r²SCAN+D3(BJ) gives a neutral Se vacancy defect (site 3 of 3) in ordered GaTe0.5Se0.5 in No. 156 (vs. pure elements, 36 atoms/cell) an E_form of 3.66 eV.
r²SCAN predicts that a neutral Mo vacancy defect (next to 1 C and 2 N) in C2Mo3N2Ti5 in No. 5 (vs. pure elements, 36 atoms/cell) has an E_form of 2.58 eV.
TM predicts that a neutral Pd vacancy defect (3-fold site) in Pd4Sb4Sr3 in No. 71 (vs. pure elements, 33 atoms/cell) (remark: doubtful: it includes the strain energy of another functional's geometry) has an E_form of 0.94 eV.
r²SCAN predicts that a neutral Sc vacancy (site 2 of 4) in Sc7GaN8 in C2/m (32-atom cell, from the pure elements) has an E_form of 10.13 eV.
GGA-PBEsol gives a neutral N vacancy defect (site 4 of 4) in Al2N6NbW3 in No. 1 (vs. pure elements, 36 atoms/cell) (remark: doubtful: it relaxed to a cell whose proportions differ from the given one's by over 8%) an E_form of 2.10 eV.
PET-OMAD-S (machine-learned potential) predicts that a neutral Ga vacancy defect (4-fold site) in Ga5InSr5 in No. 187 (vs. pure elements, 33 atoms/cell) has an E_form of 1.45 eV.
r²SCAN gives a neutral Sc vacancy defect (7-fold site) in Ge4Sc3 in No. 63 (42-site supercell, μ_Sc at the Sc-rich limit) an E_form of 3.42 eV.
PET-OMat-S (machine-learned potential) predicts that a neutral N vacancy defect (2-fold site) in BrCs2N3 in No. 127 (vs. pure elements, 24 atoms/cell) has an E_form of 0.42 eV.
HSE gives a neutral Zn-on-Al antisite in Zn4Al3 in P63/m (28-atom cell, Al-rich) (remark: doubtful: it includes the strain energy of another functional's geometry) an E_form of -0.25 eV.
HSE gives a neutral O vacancy defect (site 3 of 4) in monazite-type CaO4S (vs. pure elements, 24 atoms/cell) an E_form of 2.88 eV.
r²SCAN predicts that neutral Zn on the Pd site (next to 4 Cu, 6 Pd and 4 Zn) in CuPd3Zn2 in No. 123 (vs. pure elements, 24 atoms/cell) has an E_form of 0.83 eV.
LDA gives a neutral Mg vacancy defect in BiIn5Mg2 in No. 55 (vs. pure elements, 32 atoms/cell) (remark: doubtful: it includes the strain energy of another functional's geometry) an E_form of 0.55 eV.
HSE gives neutral H in an interstitial position in AuSiY in No. 62 (vs. pure elements, 24 atoms/cell) (remark: doubtful: it includes the strain energy of another functional's geometry) an E_form of 0.00 eV.
HSE06+D3(BJ) predicts that a neutral S-on-Sn antisite in VSnS4 in P2/c (24-atom cell, from the pure elements) (remark: doubtful: it includes the strain energy of another functional's geometry) has an E_form of 2.43 eV.
PET-OMat-S (machine-learned potential) gives a neutral Se vacancy defect (site 3 of 4) in B2K2Se7 in No. 2 (vs. pure elements, 44 atoms/cell) an E_form of 0.63 eV.
optB86b-vdW predicts that a neutral C interstitial in Au5Ag in P4/mmm (24-atom cell, Ag-rich) (remark: doubtful: it includes the strain energy of another functional's geometry) has an E_form of 4.27 eV.